Calculated properties

[r2SCAN ΔSCF on r2SCAN+rVV10 geometries] clean (100) surface of silicon with p(2×2) ordering of buckled dimers, C atom (bonded to H and 2 C) of intact adsorbed hexafluoroacetylacetone (enol), surface concentration Γ = 0.85 nm⁻² (remark: its lab check passed, but had no case like this; less sure, as electrons probably drifted into a level that the hole pulls down): E_B(C 1s) (adsorbate-free surface E_vac = 0, calibrated to one experimental line) = 289.71 eV
[RPBE//r2SCAN+rVV10] NH2/NH-terminated a-Si3N4 (4.3 NH2 nm⁻², 4.3 NH nm⁻²), etch step (*N)2(*NH)Si(NH2) + HF(g) + HF(g) → (*N)(*NH)SiF(NH2) + *NH + HF(g) (HF breaking the Si-N back bond (to *N), with a second HF as the proton's relay), reacting Si initially has N nearest neighbors at 1.71, 1.71, 1.81 and 1.85 Å and loses its bond to the one at 1.81 Å, 1.16 nm² cell (remark: not checked against measurements; its edge-sharing tetrahedra may be unusually reactive; one patch of a glass that a learned potential made; one site of one small amorphous model; the surface is metastable, as it has a lower form): net energy change from isolated reactants to isolated products = -0.56 eV, energy of the adsorbed products relative to the separated reactants = -0.87 eV
[rev-vdW-DF2] Sc(C2H4)Cp2 adsorbed on Al/Sc-terminated Al3Sc(111): nearest-neighbour C_ads–Al_surf distance = 2.25 Å, nearest-neighbour C_ads–Sc_surf distance = 2.36 Å, maximum Sc-C bond length within the adsorbate = 2.51 Å, d_max(C-C) within the adsorbate = 1.50 Å
[rev-vdW-DF2//r2SCAN+rVV10] AlMe2Cl adsorbed on AlN(0001), with NH2 on three in four of the top Al atoms and NH3 on the rest, non-dissociative adsorption, θ = 1.00 nm⁻² (remark: not checked against measurements; the slab has an unscreened polarization field): E_ad with ½ E([AlMe2Cl]2) as the gas-phase reference = -0.54 eV